Simulation summary

We ran DFT (PBEsol) on ZrInGa2 (space group I-4m2) and found that its second-order elastic constant C$_{13}$ is 48.66 GPa, its second-order elastic constant C$_{33}$ is 185.6 GPa, its second-order elastic constant C$_{44}$ is 70.23 GPa, its intraband plasma frequency ω$_p$ (isotropic average) is 4.918 eV, its Drude plasma frequency for light polarized in the basal plane is 5.074 eV and its unscreened plasma frequency along c is 4.590 eV. When IrTeI (space group P3m1) is calculated with PET-MAD-S 1.6+D3(BJ) (machine-learned potential), the cell volume per atom is 27.4 A^3/atom. We ran DD-RSH-CAM on K$_2$CaIBr$_3$ (space group Cm, monoclinic) (+1% uniaxial deformation along [010]) and found that its computed bandgap is 6.20 eV. When ordered Ba$_{0.25}$Sr$_{0.75}$GaIn (space group Pm, monoclinic) is calculated with hybrid DFT (HSE06), the cell volume per atom is 27.5 A^3/atom. We ran DFT (PBEsol) on Mg3CdS4 (space group Cmmm) and found that its cell volume per atom is 18.1 A^3/atom. When Cs$_3$TaTe$_2$Po$_2$ (space group Fmm2, orthorhombic) is calculated with DFT (r2SCAN), the cell volume per atom is 50.9 A^3/atom. When HfRuAl$_2$ (space group F$\bar{4}$3m, cubic) is calculated with HSEsol, the computed minimum direct energy gap is 0.450 eV. When Zr3SiC (space group Pm-3m) is calculated with SevenNet-l3i5 (machine-learned potential), the minimum optical phonon frequency ω$_{min}$ at the Γ point (imaginary modes negative) is -38.86 cm-1.